We ran LAK on tetragonal Hf4CoP [P4/mcc] (-1.5% uniaxial strain along [001]) and found that its electronic DOS in a window of about ±0.4 eV centered on the Fermi energy is 0.839 states/eV per atom. We ran PBEsol on rhombohedral Sr2AgO2I [R-3m] and found that its static relative permittivity is 8. When trigonal Bi2CN2O2 [P-3m1] (-2.4% biaxial strain in the (10-10) plane) is calculated with PBEsol, the mean atomic volume is 15 Å³ per atom. When orthorhombic BeCu2PbSe4 [Ama2] (+4.5% shear strain between [010] and [001]) is calculated with PBEsol, the electronic DOS in a window of about ±0.4 eV centered on the Fermi energy is 0.416 states/eV per atom, the energy relative to the unstrained structure is 3.428 meV/atom and the stress in shear is 1.033 GPa.